DFT results

[r2SCAN] Ti at the [1-10]-tilt Σ11 (113) symmetric grain boundary in fcc Cu, substitutional solute on the Cu site, 1.18 atoms nm⁻²: d_min(Ti-Cu) = 2.57 Å, Ti solute Bader net charge = 1.41 e, normal expansion relative to the clean grain boundary = 0.06 Å